{"compound": "PtGaSi", "space_group": "F-43m", "method": "r²SCAN", "magnetic moment [μB per atom]": 0.0}
{"compound": "Be2Pd3Sr", "space_group": "P6/mmm", "method": "r²SCAN", "E_hull (compound itself excluded from the hull) [meV atom⁻¹]": -18}
{"compound": "CsRbW2O6F2", "space_group": "P1", "method": "r²SCAN", "average volume per atom [A^3/atom]": 16}
{"compound": "Au2HgSiTe4", "space_group": "I-42m", "method": "HSE", "calculated energy gap [eV]": 0.0}
{"compound": "NaNi2As2", "space_group": "I4/mmm", "method": "r²SCAN", "average volume per atom [A^3/atom]": 16}
{"compound": "UGa2O6", "space_group": "P-31m", "method": "r²SCAN", "formation energy [eV/atom]": -2.6}
{"compound": "Mg3TeO6", "space_group": "R-3", "method": "r²SCAN", "electron DOS mass [m_0]": 0.45, "m*e along the lightest axis [m_0]": 0.44, "m*e along the heaviest axis [m_0]": 0.49, "CB to CB+1 separation ΔE at the CBM k-point [eV]": 1.63, "density of states effective mass of holes mdh [m_0]": 12.79, "smallest principal effective mass of holes [m_0]": 6.44}
{"compound": "Al5Ni3Mo4B4", "space_group": "Pmmm", "method": "r²SCAN, Reuss's bound at 300 K", "r2SCAN Reuss-averaged bulk modulus at room temperature [GPa]": 204.3}
{"compound": "Nb2BiTbO8", "space_group": "P2", "method": "r²SCAN", "ρ_calc [g cm⁻³]": 7.40, "E_hull (compound itself excluded from the hull) [meV atom⁻¹]": 14}
{"compound": "LiCdGaF6", "space_group": "P-31c", "method": "r²SCAN", "formation energy [eV/atom]": -2.9}
{"compound": "LaPb3O4Cl", "space_group": "I4mm", "method": "r²SCAN+rVV10", "formation energy [eV/atom]": -2.0}
{"compound": "inverse perovskite SnSr3O", "method": "r²SCAN+rVV10", "average volume per atom [A^3/atom]": 27}